Computed values

According to r2SCAN+rVV10, a free-standing HfO2 slab (parent phase: polar orthorhombic Pca21, orientation: (101), cation layers: 12) (polar axis c, with 1 × (F⁻ added on the positive face and O replaced by F on the negative face) per 36 Å² cell) (remark: not checked against measurements) has an average bond length of 2-fold coordinated F at the positive polar surface of 2.22 angstrom, an avg. Bader charge of F (CN = 2, +P surface) of -0.77 e, an average bond length of 2-fold coordinated O at the positive polar surface of 2.02 angstrom, an avg. Bader charge of O (CN = 2, +P surface) of -1.27 e, an average bond length of 3-fold coordinated O at the positive polar surface of 2.15 angstrom and an avg. Bader charge of O (CN = 3, +P surface) of -1.31 e.